Calculated properties

- S-adsorbed TiN(100) (θ = 16.8 S/nm², initially adsorbate-free surface), surface area of 0.71 nm² per cell: r2SCAN+rVV10 (remark: a rebuilt layer, which a real surface needn't reach; from a provisional projection; the slab may be too thin) ICOHP(S-Ti), mean for added S bonded to 4 Ti -2.53 eV, mean ICOBI per S–Ti bond, added S with 4 Ti neighbors 0.48